Computed values

AgCuZrS3 (Pnma); r2SCAN shifted to the HSE06 gap; RI at 589 nm (along a) 3.81; refractive index along the b axis at 589 nm 3.23; refractive index at 589 nm for light polarized along c 3.12
C11H12N2O9 (P-1); r2SCAN+rVV10 shifted to the HSE06 gap; refractive index at 589 nm nearly normal to the bc plane 1.50; principal refractive index at 589 nm (axis inclined 25° to c) 1.91; n (λ = 589 nm, E at 14° to b) 2.00